beta1-ThK2F6 was studied in r2SCAN (remark: without LO-TO splitting), where its highest Γ-point phonon frequency equals 446 cm⁻¹.